We ran r2SCAN on Sr_K in cubic perovskite potassium nickel trifluoride (1 in 6) and found that its substitution energy is -0.99 eV.

We ran LDA on Nb2W2Mo3 (C2/m) and found that its density of states within about 0.2 eV of the Fermi level is 0.510 states/eV per atom.

When a CrIrMnSi(110) slab (#216) (6.2 Å film) is calculated with PBEsol (remark: doubtful), the work function is 4.73 eV.

When Na4MoN2SO (P1) is calculated with HSE06, the mean distance from S to its nearest neighbour is 2.357 Å.

We ran r²SCAN+rVV10 on Cd_Al in Al3Pd2Y (#191) (1 in 18) and found that its density of states within about 0.4 eV of the Fermi level is 0.405 states/eV per atom.

When Cd_In in ordered In0.25Al0.75P (#160) (1 in 4) is calculated with TM (remark: doubtful: the moment doesn't fit the electron count, so bands are partly filled on this k-mesh), the net spin moment of the cell is 0.557 μB and the largest spin moment on one atom is 0.073 μB.

We ran HSE12 on an AlAsGa2Se3(010) slab (#8) (5.8 Å film) (remark: doubtful: the cell's symmetry or starting geometry may have kept it from a lower structure) and found that its ionization potential is 5.77 eV.

We ran r2SCAN on a Rh6Ti5V(010) slab (#71) (10.3 Å film) and found that its work function is 4.07 eV.